Calculations on a SnAu(100) slab (#62) (8.7 Å thick film) with TASK (remark: doubtful) yield a work function Φ of 4.08 eV.

With DFT-r2SCAN, we obtain for the (001) surface of Ta6RhPt5 (Immm) (11.8 Å film) a work function Φ of 4.49 eV.

With r2SCAN+SOC, we obtain for a NiSr2Ge2(010) slab (#12) (4.3 Å thick film) a work function Φ of 2.54 eV.

With vdW-DF, we obtain for a Cu2PdHf2(101) slab (#127) (12.3 Å thick film) a work function Φ of 3.38 eV.

Calculations on a sheet of Nb3Se2 (I4/mmm) (2 layers) with optB88-vdW yield a work function Φ of 4.28 eV.

Calculations on an IrSr2N2(001) slab (#139) (6.2 Å thick film) with DFT-HSE06 yield a work function Φ of 1.30 eV.

With DFT-PBEsol, we obtain for the (110) surface of Hf2FeCu (P4/mmm) (8.8 Å film) a work function Φ of 4.10 eV.

Calculations on a MoTi2Ge2(101) slab (#127) (12.3 Å thick film) with r2SCAN+SOC yield a work function Φ of 4.00 eV.

With HISS, we obtain for a Cu2CeSi2(100) slab (#139) (6.0 Å thick film) a work function Φ of 4.06 eV.

With DFT-PBEsol, we obtain for a (101) film of EuAgSeF (about 11 Å thick) (remark: doubtful) a work function Φ of 3.74 eV.

Calculations on a SnAu2Lu2(101) slab (#136) (10.5 Å thick film) with DFT-PBEsol (remark: doubtful: this method may have relaxed the cell to another structure than the given one) yield a work function Φ of 3.55 eV.

With DFT-PBEsol, we obtain for a CuIrSrO5(010) slab (#15) (9.4 Å thick film) (remark: doubtful) a work function Φ of 4.76 eV.

With r2SCAN+SOC, we obtain for an Al2Pd8Hf(010) slab (#71) (10.3 Å thick film) a work function Φ of 4.53 eV.

With DFT-HSE06, we obtain for a nickel diantimonide(001) slab (#205) (12.4 Å thick film) a work function Φ of 4.00 eV.

Calculations on an Al3CoSc2(10-10) slab (#194) (13.6 Å thick film) with DFT (LDA) yield a work function Φ of 3.65 eV.

Calculations on an iridium monoboride(100) slab (#129) (17.1 Å thick film) with DFT-PBEsol yield a work function Φ of 5.11 eV.

With DFT-r2SCAN, we obtain for a Pd3Mo2(110) slab (#139) (3.8 Å thick film) a work function Φ of 4.52 eV.

Calculations on a Ti5Se4(001) slab (#87) (5.1 Å thick film) with DFT (LDA) yield a work function Φ of 3.71 eV.

With DFT-PBEsol, we obtain for an As_Se center (next to 2 Ge and 1 Sn) in a sheet of SnGeSe2 (1-in-16 replacement) (remark: doubtful) a work function Φ of 4.50 eV.

Calculations on a Sc5S2(001) slab (#15) (12.4 Å thick film) with r2SCAN+D3(BJ)-ATM yield a work function Φ of 3.38 eV.

With DFT-PBEsol, we obtain for a neptunium nitride(001) slab (#225) (19.2 Å thick film) a work function Φ of 2.53 eV.

Calculations on a FeHf4(100) slab (#87) (7.7 Å thick film) with r2SCAN+rVV10 yield a work function Φ of 3.55 eV.

With DFT-PBEsol, we obtain for an Al6Sc2Y(10-10) slab (#191) (20.1 Å thick film) a work function Φ of 4.34 eV.

Measurements on ThN (Fm-3m) find a work function of 3.1 eV. Calculations on a NaCl-type thorium mononitride(001) slab (15.4 Å thick film) with HISS yield a work function Φ of 2.32 eV.